Computed values

Task: estimate the r²SCAN shifted to the HSE06 gap result for LiB13C2 (space group Imma).
Answer: refractive index at long wavelengths 2.59, electronic permittivity 6.71, refractive index at 589 nm 2.69, birefringence at long wavelengths 0.158, birefringence at 589 nm 0.182 and Abbe number 23

Task: estimate the r²SCAN+rVV10 result for CuAsO4 (space group C2/m).
Answer: elastic constant (C46) -78.9 GPa